Simulation summary

| crystal | system | theory | remark | band position (harmonic approximation) [cm^-1] |
|---|---|---|---|---|
| β-Si3N4(0001) covered with NH2 (6.0 nm⁻²) and NH (6.0 nm⁻²) | loss peak (mostly the bend of NH bonded to Hf and Si) in the infrared difference spectrum (after less before, reacting groups only, field normal to the surface, 20 cm-1 line width) of the step N-Hf(NH2)(NEtMe)2* + NH3 → N-Hf(NH2)2(NEtMe)* + HNEtMe (earlier: Hf(NEtMe)4 binds at N-H and loses NEtMe as HNEtMe, then NH3 replaces the grafted group's NEtMe with NH2, releasing HNEtMe), 1.5 nm² per periodic cell | r2SCAN+rVV10 | such values missed their lab check in r2SCAN+rVV10; the product may have lower forms | 971 |